First-principles data

crystal & symmetry & case & functional & unpaired electrons (charge +1) & unpaired electrons (charge 0) & unpaired electrons (charge -1) \\
\hline
Cd1 Mg2 S3 & Fdd2 & lithium at the magnesium position, site 8a: 0 0 0.5 & r²SCAN with HSE06 band edges & 0.00 & 1 & 0.00 \\